Calculated properties

Compound  Symmetry  Case  Functional  Remark  Result
Ti-substituted HfO₂ (monoclinic, P21/c) with a Ti cation fraction of 6.25%  -  coherent with the (111) plane of the polar phase at 0% biaxial strain, in its own most stable orientation, one SQS supercell (Hf₃₀Ti₂O₆₄)  r²SCAN+rVV10  the monoclinic phase is strongly distorted  Q_Bader(Ti), mean 2.37 e; Q_Bader(Hf), mean 2.73 e; Q_Bader(O), mean -1.35 e
solute O atom at the [001] symmetric tilt CSL boundary Σ17(410) in fcc Cu  -  area per solute atom of 0.79 nm²  PBEsol  the same calculation in r2SCAN missed its lab check  min E_seg vs. interstitial solute in bulk Cu (E_seg < 0: segregation favored) -1.28 eV
4H-silicon carbide  -  defect pair of a vacancy on the carbon sublattice and antisite silicon on the carbon sublattice, 4H polytype, charge state -1, S = 1/2, both on quasi-cubic C sites, approximately C1 symmetry  HSE06  -  summed spin population Σρ(C) 0.28 electrons; summed spin population Σρ(Si) 0.72 electrons
gaseous Rh(PF3)⁺  -  triplet, cation of: (trifluorophosphine)rhodium  ωB97M-V//ωB97X-D3(BJ)  the singlet is spin-contaminated, so the true gap is probably about twice this  triplet-to-singlet electronic energy change 0.22 eV
gas-phase electron-impact dissociative ionization SnBr₃I + e⁻ → I⁺ + SnBr₃ + 2e⁻  -  -  PBE0-D3(BJ)//ωB97X-D3(BJ)  not checked against measurements  thermodynamic energy threshold E_thr at 0 K 12.69 eV
P63mc ZnO containing 1.2×10²¹ cm⁻³ of Sn_Zn substitutional defects (2.78% of Zn sites)  -  neutral dopants arranged periodically, cell fixed to the undoped r2SCAN cell  r2SCAN  not checked against measurements  mean linear eigenstrain of the cell 0.440 %; strain along the c axis if the cell were allowed to relax 0.741 %; eigenstrain perpendicular to the c axis 0.290 %; (Δa/a)/N_dopant 3.75 Å³; calculated bandgap variation arising from impurity-induced lattice strain alone -0.025 eV
gaseous NBr2  -  name: nitrogen dibromide  CCSD(T)//ωB97X-D3(BJ)  not checked against measurements  ionisation energy (vertical) 9.58 eV; AIE 9.52 eV; VEA 1.85 eV; AEA (anion consists of loosely bound fragments) 2.30 eV; VDE of the anion (dissociated into weakly bound fragments) 3.87 eV
amorphous In-Ga-Zn oxide (In:Ga:Zn = 10:1:1)  -  O atom (bonded to 3 In and 1 Ga; 3.79 Å from the defect) at an O vacancy holding one H (charge -1; as H on metal; the missing O was bonded to 4 In; nearest metals In at 1.7 Å, In at 1.9 Å, In at 2.2 Å, In at 3.1 Å and In at 3.7 Å)  r2SCAN  such values missed their lab check; a learned potential made the glass; it may ionize in a larger cell; metals trap two of the electrons, and in HSE06 such forms are almost never as stable as charge +1  ¹⁷O QCC (C_Q) -2.02 MHz; EFG asymmetry parameter η 0.85
gas-phase reaction Ru(cyclo[CHCHCHCHN])(EtCp) + Si(OH)(NH2)3 → Ru(OSi(NH2)3)(EtCp) + cyclo[CHCHCHCHNH]  -  second reactant: a molecular model of a silanol on nitride; surface modeled: silicon nitride  transition-state theory with Eckart tunneling on PW6B95-D3(BJ)//ωB97X-D3(BJ)  not checked against measurements; another of the model's groups binds in the highest saddle, which may lie too low; part of the path wasn't followed, so the barrier may be higher  log10 rate constant (cm3 molecule-1 s-1, 100 °C, high-P limit) -27.8; log10 rate constant (cm3 molecule-1 s-1, 200 °C, high-P limit) -25.4; log10 rate constant (cm3 molecule-1 s-1, 300 °C, high-P limit) -23.9; log10 rate constant (cm3 molecule-1 s-1, 400 °C, high-P limit) -22.7
dissociation of adsorbed AlH(CH₃)₂F into AlH(CH₃)₂* and F* on Al-terminated Al₃Ta(110)  -  -  optB88-vdW//rev-vdW-DF2  this method puts whole depositions too far uphill  reaction energy for separately adsorbed reactants and products 0.36 eV
the reaction Ni(tmeda)Cl2(g) + 5/4 Si2H6(g) → NiSi2(s) + tmeda(g) + 1/2 SiCl4(g) + 15/4 H2(g)  -  tmeda: tetramethylethylenediamine  rev-vdW-DF2  this method missed its lab check, putting depositions too far uphill  E_elec(products) − E_elec(reactants) -2.51 eV; ΔG_rxn (200 °C, each gas at 1 bar) -4.35 eV; ΔG_rxn (300 °C, each gas at 1 bar) -4.68 eV; ΔG_rxn (400 °C, each gas at 1 bar) -5.02 eV
amorphous InGaZnO4 (cooled at 270 K/ps)  -  Zn atom (with a share of the trapped electrons; neighbours O at 1.97, 2.13 and 2.17 Å; nearest metal In at 2.63 Å; 1.83 Å from the defect) at an O vacancy holding one H (charge -1; as H on metal; the missing O was bonded to 2 In, 1 Ga and 1 Zn; nearest metals Zn at 1.8 Å, In at 1.8 Å, Ga at 1.9 Å, In at 2.7 Å and Ga at 3.3 Å)  HSE06 ΔSCF on r²SCAN geometries  not checked against measurements; a learned potential made the glass; it may ionize in a larger cell; metals trap two of the electrons, and in HSE06 such forms are almost never as stable as charge +1; includes a lasting rearrangement of the glass; without the cell's charged background, about 0.2 eV higher per unit of positive charge  Zn 2p chemical shift in binding energy, referenced to the average of all Zn sites in the defect-free film -0.11 eV
a-SiC:H with 42 at.% H (modeled as Si₄₀C₄₄H₆₀)  -  reaction Si-C + HF → Si-F + H-C of one molecule with one Si-C bond, Si–C 1.95 Å, one bond taken as typical, target Si linked to 1 H and 3 C, outgoing C linked to 4 Si at 108°/109°/110° to the bond  PBE0-D3(BJ) on r²SCAN+rVV10 geometries  barely checked against measurements; the glass is a bond-switching model; probably about 0.2 eV too low, to judge by coupled cluster on molecules; the highest of 2 saddles; a higher saddle may lie on the way  transition-state energy relative to the gas-phase molecule and pristine glass 1.97 eV; activation barrier ΔE‡ referenced to the molecule's most stable precursor state at the bond 2.02 eV
c-boron nitride  -  substitutional phosphorus on the nitrogen site, neutral charge state  HSE06 (partly with r²SCAN force constants) + T-matrix and Boltzmann transport  the same calculation in r2SCAN missed its lab check  phonon thermal conductivity at room temperature and a defect density of 1 × 10¹⁷ cm⁻³ 904 W/m-K; 300 K lattice thermal conductivity at a defect density of 1E18 cm-3 894 W/m-K; lattice thermal conductivity κl (300 K, 1e19 defects/cm³) 817 W/m-K; kph (300 K, defect conc. 1e20 cm⁻³) 558 W/m-K; phonon thermal conductivity at room temperature and a defect density of 1 × 10²¹ cm⁻³ 266 W/m-K
Cu2O(100) with 5.6 bridging OH per nm² (a model of copper's native oxide)  -  reaction O-[C6H11]* + Hf(NMe2)4 → O-Hf(NMe2)3* + [C6H11]NMe2 (Hf(NMe2)4 = tetrakis(dimethylamido)hafnium) at a full inhibitor layer of 3-hexyne (bound by hexyne + H* → C6H11*; 2.8 per nm²), 1.43 nm² cell, gas at 10 Pa  transition-state theory on rev-vdW-DF2//r²SCAN+rVV10  not checked against measurements; a higher saddle may lie on the way; from a constrained structure, not a true saddle; with estimated vibrations  log10 of the net rate per site in s⁻¹ at 150 °C, ignoring competing reactions -42.1; log10 of the net rate per site in s⁻¹ at 250 °C, ignoring competing reactions -35.1; log10 of the net rate per site in s⁻¹ at 350 °C, ignoring competing reactions -30.3
corundum (alumina)  -  interstitial carbon, charge state +4, free-carrier scattering neglected, defect concentration 1 × 10²⁰ cm⁻³, T = 300 K, RTA  r²SCAN + T-matrix and Boltzmann transport  this method missed its lab check on dopants that give free carriers; the defect's scattering is probably a little low  frequency below which phonons contribute 50% of κL 3.9 THz; MFP below which phonons contribute 50% of the lattice thermal conductivity 80 nm
the reaction Ru(C2H5)Cp(CO)2* → Ru(C2H5)Cp(CO)* + CO* on Ru(10-15)  -  -  optB88-vdW//rev-vdW-DF2  this method puts whole depositions too far uphill  reaction energy for separately adsorbed reactants and products -1.61 eV
P63mc ZnO containing 2.6×10²¹ cm⁻³ of Ge_Zn substitutional defects (6.25% of Zn sites)  -  periodic charge-neutral doping, pristine r2SCAN lattice constants, SOC not included  r2SCAN  not checked against measurements; one dopant per cell can't show mixed charge states  number of free carriers per dopant atom in the host bands 0.00
GaAs (gallium arsenide)  No. 216  C on As's site at the perfect screw dislocation, Burgers vector 1/2⟨110⟩, line along ⟨110⟩, core structure: glide set, reconstructed with a double period, one defect per 16.0 Å of line  r2SCAN  -  shortest bond length of C at the dislocation core in the -1 charge state 2 Å; Löwdin atomic charge of C at the dislocation core (defect charge state -1) -0.76 e; lowest-energy site to core center distance (q = -1) 4.1 Å; ΔV/V (Voronoi) of its most favorable site in the clean core (q = -1) -3.6 %
neutral N atom interacting with a neutral Xe atom in vacuum  -  lowest-energy electronic solution found, interaction potential in units of the bare nucleus–nucleus Coulomb energy  scalar-relativistic r²SCAN  not checked against measurements  screening function Φ(R = 3 Å) 4.51e-05; screening function Φ(R = 3.25 Å) 1.37e-05
neutral Li atom interacting with a neutral B atom in vacuum  -  lowest-energy state found, with respect to the isolated atoms  scalar-relativistic r²SCAN  not checked against measurements  two-body interaction energy at 0.25 Å separation 305.7 eV; two-body interaction energy at 0.3 Å separation 211.3 eV; two-body interaction energy at 0.35 Å separation 149.3 eV; two-body interaction energy at 0.4 Å separation 107.6 eV; two-body interaction energy at 0.45 Å separation 79.08 eV; two-body interaction energy at 0.5 Å separation 59.24 eV
pristine rhodium (111) substrate  -  N atom (bonded to 2 C and Zr, and to Rh of the surface; one of 3 alike) of intact adsorbed Zr(NMe2)4, adsorbed at a surface density of 1.01 × 10¹⁴ per cm²  r²SCAN ΔSCF on r²SCAN+rVV10 geometries  not checked against measurements  N 1s core-electron binding energy shift ΔCEBE relative to N with 2 C and Zr as bonded neighbours in Zr(NMe2)4 vapour, after adding the work function of the surface without the adsorbate 0.79 eV; initial-state part of the N 1s shift (relative to N bonded to 2 C and Zr in gaseous Zr(NMe2)4, after adding the adsorbate-free surface's work function) 3.09 eV; final-state (screening) part of the N 1s shift (relative to N bonded to 2 C and Zr in gaseous Zr(NMe2)4, after adding the adsorbate-free surface's work function) -2.30 eV
TiSi₂ (titanium disilicide)  No. 70  titanium self-interstitial, a shortest, b intermediate, c longest  LAK + defect scattering theory  not checked against measurements; a host atom left its site as it relaxed  orientationally averaged specific residual resistivity (dilute limit) 23.4 μΩ cm per at.%
TiN (titanium nitride)  No. 225  under uniaxial strain perpendicular to (100), in-plane lattice parameters fixed  r2SCAN  -  lowest phonon frequency at 6% tensile strain (small-supercell wavevectors, translational modes excluded, negative if imaginary) 1.92 THz